First-principles data

| Crystal | Space group | Theory | DD-r²SCANH direct–fundamental gap difference Eg,dir − Eg [eV] |
|---|---|---|---|
| Bi₂Mg₂Ba | P-3m1, No. 164 | DD-r2SCANH with spin-orbit coupling | 0.00 |